Computed values

DFT (r2SCAN) gives Mg4VO5 (I4/mmm) a density of 4.01 g/cm³, an energy above competing phases of 18 meV/atom and a cohesive energy of 5.38 eV/atom.

DFT (r2SCAN) gives ScTcO₄ (I4₁md, #109) an energy of formation of -2.49 eV/atom.

DFT (r2SCAN) predicts that a (110)-oriented surface of LiMn₂Ga (F4̄3m, #216) has a surface energy of 1.33 J/m2.

r²SCAN+rVV10 predicts that NaGaSn7 (R3m) has a density of 5.48 g/cm³, an energy above competing phases of 41 meV/atom, a cohesive energy of 3.21 eV/atom and a states at Fermi level of 0.02 per eV per atom.